Computed values

compound	space group	case	method	result
NaAg3ZrTe4	P-43m	-	r2SCAN+rVV10	B/G ratio 5.91; longitudinal sound velocity 2.67 km s⁻¹; sound velocity v_T (shear mode) 0.99 km s⁻¹; average acoustic velocity 1.13 km s⁻¹; Debye temperature 106 K; κ_L,min 0.26 W/(m·K)
Li2Pd3Ge	P-3m1	-	DFT-r2SCAN	resistivity × MFP, worst axis 12.7 ×10⁻¹⁶ Ω m²
Ca2PtAu2	C2/m	-	DFT-r2SCAN	real permittivity ε′ at 633 nm 1.5; imaginary part of the dielectric function at 633 nm 14
BaZnGa3	I4mm	-	DFT-r2SCAN	unscreened intraband plasma energy 5.49 eV; minimum unscreened ħω_p over polarizations 4.32 eV; lowest plasmon energy 11.52 eV; plasmonic quality factor −ε_1/ε_2 at 633 nm 0.17; solar absorptance of an opaque sample 39 %; luminous transmittance of a 10 nm thick film 23 %
CaLaRu6B4	Pmmm	-	DFT-r2SCAN	volume scaling exponent of the magnetic moment 9.29; B 216 GPa
CePm2ErN4	P2/m	-	DFT-r2SCAN	Ce–N nearest-neighbor distance 2.44 angstrom; Er–N nearest-neighbor distance 2.44 angstrom; Pm–N nearest-neighbor distance 2.55 angstrom
HfFeB4	Cmmm	-	DFT-r2SCAN	shear modulus of elasticity 203 GPa; Young's modulus (Y) 472 GPa; Poisson's ratio (μ) 0.17; mass per unit volume 8.92 g/cm³; B 229 GPa; A_U 0.21
TlCu2SnCl8	P-1	119Sn Mössbauer parameters	r2SCAN+rVV10	Sn isomer shift relative to CaSnO3 or SnO2 0.78 mm/s; quadrupole splitting (QS) at the Sn site 0.87 mm/s; V_zz at the Sn nucleus -10.3 ×10²¹ V/m²; EFG asymmetry parameter η at the Sn site 0.41
CaLa2MnO6	R-3	-	r2SCAN+U	magnetization M 0.00 μB per atom
FeSi-type RuSi	-	-	DFT-r2SCAN	elastic constant C11 325 GPa; elastic constant C12 172 GPa; elastic constant C44 149 GPa
WPd4	R-3m	-	DFT-r2SCAN	W–Pd nearest-neighbor distance 2.73 angstrom; nearest-neighbour Pd–Pd distance 2.77 angstrom
BaGa2Ge2	P-3m1	-	DFT-r2SCAN	average volume per atom 24.9 Å^3/atom
Mn(NH2SO3)2·4H2O	P21/c	-	r2SCAN+U+rVV10	valence-band effective DOS at 300 K 3e+20 per cm³; spacing between the uppermost valence band and the next one of like spin 0.00 eV; separation of the valence-band edges of the two spin channels 1.51 eV
Cs3PbIn3Br8	R-3m	-	r2SCAN+rVV10	V_zz at the Cs nucleus -6.87 ×10²¹ V/m²; EFG asymmetry parameter η at the Cs site 0.09; Cs quadrupolar coupling magnitude 0.570 MHz; Cs NQR frequency ν_NQR (highest line) 0.122 MHz; V_zz at the Pb nucleus 0.95 ×10²¹ V/m²; EFG asymmetry parameter η at the Pb site 0.00
Na2Pb3UTe6	C2/m	-	r2SCAN+rVV10	absolute local spin moment on U including SOC 2.04 Bohr magnetons
ZnCr2O(PO4)2	Pnma	-	r2SCAN+U	conduction-band effective mass 12.00 m_e
Cr2Rh3Zn	Pmmm	-	DFT-r2SCAN	density of states at the Fermi level 0.83 per eV per atom
Sr2Pd6BP	R-3m	-	DFT-r2SCAN	bandwidth of hyperbolic dispersion 0.00 eV; mean ε2 over 800–2500 nm (interband only, no Drude term) 29
CaWO4·2H2O	C2/c	-	r2SCAN+rVV10	hole mass 8° off the bc-plane normal 5.5 m_e; effective hole mass along a direction tilted 8° from the c axis 21 m_e; b-axis hole effective mass 40 m_e
KTlTiO3	C2/c	-	DFT-HSE06	theoretical bandgap 3.78 eV
Ba3EuI8	I4/mmm	151Eu Mössbauer parameters	r2SCAN+rVV10	Eu isomer shift δ (vs. EuF3) -15.1 mm/s; Eu quadrupole coupling constant 0.01 mm/s; V_zz at the Eu nucleus 0.007 ×10²¹ V/m²; EFG asymmetry parameter η at the Eu site 0.00
LiThAsO	P4/nmm	-	DFT-r2SCAN	convex hull distance ΔE_hull 0.0 meV per atom; cohesive energy of the solid 5.67 eV per atom; mass per unit volume 7.75 g/cm³; formation energy per atom including spin-orbit coupling -2.359 eV per atom
AmCl3	P63/m	-	DFT-r2SCAN	average volume of americium atoms by Bader partitioning 18.8 Å³; average volume of chlorine atoms by Bader partitioning 26.3 Å³
La3PdGe2	Pnma	-	DFT-r2SCAN	number of electrons in occupied 5d states per La atom 2.0; DOS-weighted average of E − E_F over occupied La 5d states -1.93 eV; number of electrons in occupied 4f states per La atom 0.2; DOS-weighted average of E − E_F over occupied La 4f states -1.50 eV; number of electrons in occupied 4d states per Pd atom 9.2; DOS-weighted average of E − E_F over occupied Pd 4d states -3.58 eV